clean Ru(0001) surface, O atom (bonded to H and C) of intact adsorbed EtCOOH, coverage = 0.99/nm2 by PBEsol ΔSCF on r2SCAN+rVV10 geometries (remark: not checked against measurements) → core-level O 1s binding-energy shift (relative to O bonded to H and C in gaseous EtCOOH, after adding the adsorbate-free surface's work function) -1.73 eV
amorphous multicomponent oxide with In, Ga and Zn cations in a mole ratio of 5:1:6, O atom (neighbours Zn at 1.98 Å (which has 4 O), Zn at 1.98 Å (4 O), Zn at 2.04 Å (4 O), In at 2.09 Å (5 O); 3.14 Å from the defect) at an O vacancy holding one H (charge +1; as H on metal; the missing O was bonded to 1 In, 1 Ga and 1 Zn; nearest metals Zn at 1.8 Å, Ga at 2.0 Å, In at 2.7 Å, Zn at 3.3 Å and Zn at 3.4 Å) by HSE06 ΔSCF on r2SCAN geometries (remark: not checked against measurements; a learned potential made the glass; without the cell's charged background, about 0.2 eV higher per unit of positive charge) → O 1s XPS binding energy shift vs. the mean over O atoms in the defect-free film 0.03 eV
monoclinic ZrO<sub>2</sub> (P2<sub>1</sub>/c, monoclinic), H<sub>i</sub>–O<sub>i</sub> complex, charge +1, on the O site with 3 Zr at 2.05 to 2.16 Å, atom: O with 1 O at 1.49 Å and 3 Zr at 2.21 to 2.23 Å, bonded to the defect's own O by HSE06 ΔSCF on r2SCAN geometries (remark: such values missed their lab check) → ΔE<sub>B</sub>(O 1s) relative to the same site in the perfect lattice 3.01 eV, O 1s BE shift referenced to the mean over O sites in the pristine host 2.77 eV
amorphous multicomponent oxide with In, Ga and Zn cations in a mole ratio of 3:1:2, O atom (neighbours Ga at 1.87 Å (which has 4 O), Zn at 1.96 Å (4 O), Zn at 2.04 Å (4 O), In at 2.17 Å (5 O)), melt-quench model no. 1, without defects by r2SCAN ΔSCF (remark: not checked against measurements; a learned potential made the glass) → O 1s XPS binding energy shift vs. the mean over O atoms in the defect-free film 0.67 eV
pristine NiAl (110) facet, O atom (bonded to H and C, and to Al of the surface) of intact adsorbed CF3COOH, coverage = 1.08/nm2 by RPBE ΔSCF on r2SCAN+rVV10 geometries (remark: not checked against measurements) → ΔBE(O 1s) vs. O bonded to H and C in CF<sub>3</sub>COOH(g), bare-surface work function added -3.65 eV
amorphous Al<sub>2</sub>O<sub>3</sub> on an amorphous InGa<sub>3</sub>Zn<sub>2</sub>O<sub>8</sub> substrate, O atom (bonded to 3 Al at 1.75 to 1.97 Å; 5.6 Å into the amorphous Al2O3 from the interface) in a stack by HSE06 ΔSCF (remark: atoms' shifts narrowly missed their lab check; one small model of the interface; includes this model's interface dipole) → oxygen 1s binding energy minus its average over the interior of the amorphous InGa<sub>3</sub>Zn<sub>2</sub>O<sub>8</sub> layer 0.14 eV
am-In<sub>2</sub>O<sub>3</sub>, O atom (of a hydroxyl; neighbours In at 2.27 Å (which has 4 O), In at 2.32 Å (5 O), In at 2.34 Å (5 O); H at 0.993 Å; 0.99 Å from the defect) at interstitial H (charge -1; as a hydroxyl; nearest metals In at 2.6 Å, In at 2.7 Å, In at 2.8 Å, In at 2.8 Å and In at 3.1 Å) by HSE06 ΔSCF on r2SCAN geometries (remark: a learned potential made the glass; it may ionize in a larger cell; metals trap two of the electrons, and in HSE06 such forms are almost never as stable as charge +1; includes a lasting rearrangement of the glass; without the cell's charged background, about 0.2 eV higher per unit of positive charge) → O 1s XPS binding energy shift vs. the mean over O atoms in the defect-free film 1.31 eV
α-Al2O3 (R-3c), interstitial Al, charge +1, atom: O with 5 Al at 1.93 to 2.20 Å, 1.9 Å from the defect by r2SCAN ΔSCF (remark: such values missed their lab check) → O 1s core-level binding energy shift from the defect-free crystal 0.85 eV, initial-state contribution to the O 1s core-level shift relative to the perfect crystal 1.12 eV, core-hole screening component of the oxygen 1s XPS chemical shift vs. the defect-free crystal -0.27 eV
amorphous multicomponent oxide with In, Ga and Zn cations in a mole ratio of 3:1:1, O atom (neighbours Ga at 1.92 Å (which has 4 O), Zn at 1.99 Å (4 O), In at 2.15 Å (5 O), In at 2.48 Å (6 O); 2.55 Å from the defect) at an O vacancy (charge 0; the missing O was bonded to 2 In, 1 Ga and 1 Zn; nearest metals In at 1.4 Å, Ga at 1.7 Å, Zn at 2.5 Å, In at 2.5 Å and In at 3.7 Å) by r2SCAN ΔSCF (remark: not checked against measurements; a learned potential made the glass) → O 1s XPS binding energy shift vs. the mean over O atoms in the defect-free film 0.27 eV
β-Ga<sub>2</sub>O<sub>3</sub>, Cl<sub>O</sub> defect, charge +1, on the O site with 3 Ga at 1.84 to 1.94 Å, atom: O with 4 Ga at 1.89 to 2.06 Å, 2.9 Å from the defect by PBEsol ΔSCF on r2SCAN geometries (remark: such values missed their lab check) → ΔE<sub>B</sub>(O 1s) relative to the same site in the perfect lattice 0.53 eV, O 1s BE shift referenced to the mean over O sites in the pristine host 0.64 eV
SiO2 on Si(001) under 1.5% biaxial tension, O atom (bonded to 2 Si at 1.59 to 1.65 Å with an angle of 165°; 1.6 Å from the defect's centre; 0.3 Å into the amorphous SiO2 from the interface) at a Si dangling bond (backed by two Si and one O) (charge +1; 1.0 Å into the Si from the interface) in a stack by HSE06 ΔSCF (remark: atoms' shifts narrowly missed their lab check; one small model of the interface) → O 1s binding energy shift relative to the average inside the defect-free amorphous SiO<sub>2</sub> -0.11 eV
amorphous InGaZnO<sub>4</sub> with a low mass density of 5.53 g cm⁻³, O atom (neighbours Zn at 1.98 Å (which has 3 O), Zn at 2.04 Å (4 O), In at 2.13 Å (6 O), In at 2.14 Å (5 O); 2.67 Å from the defect) at an O vacancy holding one H (charge +1; as H on metal; the missing O was bonded to 2 In, 1 Ga and 1 Zn; nearest metals Ga at 1.7 Å, Zn at 2.0 Å, In at 2.6 Å, In at 2.9 Å and Ga at 3.2 Å) by HSE06 ΔSCF on r2SCAN geometries (remark: not checked against measurements; a learned potential made the glass; without the cell's charged background, about 0.2 eV higher per unit of positive charge) → O 1s XPS binding energy shift vs. the mean over O atoms in the defect-free film 0.23 eV
α-cristobalite SiO<sub>2</sub>(101) surface with 4.9 single silanol groups per nm², O atom (in C2H6InO3; bonded to H and O; accepting 2 H bonds from O, donating an H bond to O) of the adsorbed product of the step O-InMe2* + O3 → O-InMe(CH2-OOOH)* (earlier: InMe3 binds at O-H and loses Me as CH4), coverage = 0.61/nm2 by r2SCAN ΔSCF on r2SCAN+rVV10 geometries (remark: not checked against measurements; the product may have lower forms) → BE(O 1s) − BE(O 1s, O bonded to O in O<sub>3</sub> gas) -2.97 eV, initial-state (IS) contribution to the O 1s core-electron binding energy (CEBE) shift from O bound to another O atom in gaseous O<sub>3</sub> -1.18 eV, final-state part of ΔBE(O 1s) vs. O bonded to O in O<sub>3</sub>(g) -1.79 eV
Si(001)–HfO<sub>2</sub> interface, O atom (bonded to 4 Hf at 2.05 to 2.27 Å; 2.6 Å from the defect's centre; 4.4 Å into the amorphous HfO2 from the interface) at an O vacancy (charge 0; 4.2 Å into the amorphous HfO2 from the interface) in a stack by PBEsol ΔSCF on HSE06 geometries (remark: atoms' shifts narrowly missed their lab check; one small model of the interface) → O 1s chemical shift relative to the same atom in the absence of the defect 0.00 eV, O 1s ΔBE, initial-state part (with defect minus without, same atom) 0.08 eV, contribution of final-state screening to the oxygen 1s XPS shift compared with the same atom without the defect -0.08 eV
Mo(110) with half a monolayer of O adsorbed at three-fold hollows in a (2×1) pattern, O atom (in CH3O3S; bonded to S, and to Mo of the surface) of reacted MeSO3H (split into CH3O3S (on Mo) and H (on O)), coverage = 0.89/nm2 by RPBE ΔSCF on r2SCAN+rVV10 geometries (remark: not checked against measurements; other products may be lower) → core-level O 1s binding-energy shift (relative to O bonded to S in gaseous MeSO3H, after adding the adsorbate-free surface's work function) -1.02 eV
amorphous multicomponent oxide with In, Ga and Zn cations in a mole ratio of 1:3:2, O atom (neighbours Ga at 1.82 Å (which has 3 O), Ga at 1.87 Å (4 O), Ga at 1.98 Å (4 O); 2.84 Å from the defect) at an O vacancy holding one H (charge +1; as H on metal; the missing O was bonded to 2 Ga and 1 Zn; nearest metals Ga at 2.0 Å, Ga at 2.0 Å, Zn at 2.9 Å, Ga at 3.2 Å and Ga at 3.3 Å) by LAK ΔSCF on r2SCAN geometries (remark: not checked against measurements; a learned potential made the glass; without the cell's charged background, about 0.2 eV higher per unit of positive charge) → O 1s XPS binding energy shift vs. the mean over O atoms in the defect-free film 0.66 eV
hexagonal La<sub>2</sub>O<sub>3</sub>, C<sub>La</sub> defect, charge +1, on the O site with 4 La at 2.37 to 2.45 Å, atom: O with 5 La at 2.42 to 2.87 Å, 3.5 Å from the defect by PBEsol ΔSCF on r2SCAN geometries (remark: such values missed their lab check) → ΔE<sub>B</sub>(O 1s) relative to the same site in the perfect lattice -0.10 eV, O 1s BE shift referenced to the mean over O sites in the pristine host -0.35 eV
amorphous multicomponent oxide with In, Ga and Zn cations in a mole ratio of 5:1:3, O atom (neighbours Zn at 1.95 Å (which has 4 O), In at 2.14 Å (6 O), In at 2.17 Å (5 O), In at 2.19 Å (6 O); 2.89 Å from the defect) at an O vacancy holding two H (charge 0; as two H on metals; the missing O was bonded to 2 In and 1 Zn; nearest metals In at 2.1 Å, In at 2.1 Å, Zn at 2.2 Å, In at 3.2 Å and Zn at 3.2 Å) by r2SCAN ΔSCF (remark: not checked against measurements; a learned potential made the glass) → O 1s XPS binding energy shift vs. the mean over O atoms in the defect-free film -0.09 eV
monoclinic HfO2(010) between TiN(001) electrodes with 3.7 more O per nm², O atom (bonded to 1 Nb at 1.80 Å and 1 Ti at 1.97 Å with an angle of 122°; bonded to the added Nb; 1.9 Å into the monoclinic HfO2(010) from the electrode's outer plane) at Nb on Hf's site (2.9 Å into the monoclinic HfO2(010) from the electrode's outer plane) in a stack by r2SCAN ΔSCF (remark: atoms' shifts narrowly missed their lab check; one small model of the interface) → O 1s chemical shift relative to the same atom in the absence of the defect 0.47 eV
bare Ge(100), with buckled dimers (p(2×2)), O atom (bonded to H and C) of intact adsorbed HCOOH, coverage 0.78 per nm² by HSE06 ΔSCF on r2SCAN+rVV10 geometries (remark: not checked against measurements; less sure, as electrons probably drifted into a level that the hole pulls down) → change in oxygen 1s binding energy from that of oxygen bonded to hydrogen and carbon in HCOOH vapor -1.77 eV
amorphous multicomponent oxide with In, Ga and Zn cations in a mole ratio of 2:1:2, O atom (of a hydroxyl; neighbours Zn at 1.90 Å (which has 4 O), In at 2.10 Å (6 O); H at 1.011 Å; 1.01 Å from the defect) at interstitial H (charge -1; as a hydroxyl; nearest metals Zn at 2.3 Å, Zn at 2.4 Å, In at 2.5 Å, In at 2.7 Å and In at 3.3 Å) by LAK ΔSCF on r2SCAN geometries (remark: a learned potential made the glass; metals trap two of the electrons, and in HSE06 such forms are almost never as stable as charge +1; includes a lasting rearrangement of the glass; without the cell's charged background, about 0.2 eV higher per unit of positive charge) → O 1s XPS binding energy shift vs. the mean over O atoms in the defect-free film 0.43 eV
amorphous HfO<sub>2</sub> on an amorphous InGaZn<sub>4</sub>O<sub>7</sub> substrate, O atom (bonded to 1 Zn at 1.95 Å and 2 Hf at 2.05 to 2.16 Å; 4.1 Å from the defect's centre; at the interface) at an O vacancy with added 2 H (charge +4; 1.2 Å into the amorphous InGaZn4O7 from the interface) in a stack by r2SCAN ΔSCF on HSE06 geometries (remark: atoms' shifts narrowly missed their lab check; one small model of the interface; includes a wider rearrangement of the stack; the passivant doesn't stay bonded at the defect) → O 1s binding energy shift relative to the average inside the defect-free amorphous InGaZn<sub>4</sub>O<sub>7</sub> -0.17 eV
amorphous Ga-Zn-O with Ga:Zn = 2:1, O atom (of a hydroxyl; neighbours Ga at 1.95 Å (which has 5 O), Zn at 2.10 Å (4 O), Zn at 2.10 Å (5 O); H at 1.000 Å; 1.0 Å from the defect) at interstitial H (charge +1; as a hydroxyl; nearest metals Ga at 2.4 Å, Zn at 2.5 Å, Zn at 2.5 Å, Ga at 2.7 Å and Ga at 2.8 Å) by HSE06 ΔSCF on r2SCAN geometries (remark: a learned potential made the glass; without the cell's charged background, about 0.2 eV higher per unit of positive charge) → O 1s XPS binding energy shift vs. the mean over O atoms in the defect-free film 1.66 eV
amorphous multicomponent oxide with In, Ga and Zn cations in a mole ratio of 1:4:1, O atom (neighbours Ga at 1.84 Å (which has 5 O), Ga at 2.09 Å (6 O), In at 2.20 Å (5 O), Ga at 2.25 Å (4 O); 2.43 Å from the defect) at an O vacancy (charge 0; the missing O was bonded to 3 Ga; nearest metals Ga at 1.5 Å, Ga at 1.7 Å, Ga at 2.3 Å, Ga at 3.1 Å and Zn at 3.1 Å) by HSE06 ΔSCF on r2SCAN geometries (remark: not checked against measurements; a learned potential made the glass) → O 1s XPS binding energy shift vs. the mean over O atoms in the defect-free film -0.30 eV